DFT results

At the HSE06 hybrid DFT level, zinc blende cadmium(II) sulfide (space group F-43m, cubic) shows a theoretical E_g of 2.12 eV. Experiment gives it a band gap of 2.42 eV (sphalerite, 298 K).
At the HSE06 hybrid DFT level, Al2PtIr (space group Cmme, orthorhombic) shows a theoretical E_g of 0.00 eV.